Computed values

When ZrPdIn2 (Cmcm) is calculated with r2SCAN meta-GGA, the C_abs/V of a small sphere in water (400–700 nm) is 15 μm²/μm³ and the C_abs/V of a small sphere in water (700–1350 nm) is 5.0 μm²/μm³.

We ran r2SCAN+U on Rb7Fe2O8 (P21/c) and found that its hole effective mass along the b axis is 13 mₑ and its hole effective mass along a is 16 mₑ.